Simulation summary

Compound; Method; Result
In-on-Si defect in atomic layer 3 (site 1, next to 4 Si atoms) of the Si/amorphous Ti0.50Si0.50 junction, sample 11; r²SCAN (unrelaxed, spin orbit: False); "segregation energy from the bulk -0.613 eV; shift of the electron barrier 0.238 eV"
insertion reaction of SnHF with the H3Si–PH2 σ bond; CCSD(T) (Psi4, jul-cc-pV(D+d)Z); "binding energy of the complex 50.42 kJ/mol; insertion barrier 109.70 kJ/mol"